* amorphous HfO2 film surface with an areal OH density of 6.7/nm², reaction O-H* + MoCl5 → O-MoCl4* + HCl at a full inhibitor layer of bis(dimethylamino)dimethylsilane (bound by SiMe2(NMe2)2 + H* → SiC4H12N* + C2H7N; 1.7 per nm²), less one molecule per cell,, 1.19 nm² cell, gas at 10 Pa: transition-state theory on HSE06-D3(BJ)//r²SCAN+rVV10 (remark: not checked against measurements; an unconfirmed saddle; one patch of a glass that a learned potential made; with estimated vibrations) log10 of the reverse rate constant in s⁻¹ (400 °C) 9.9, log10 of the reaction probability per collision (400 °C) 0.0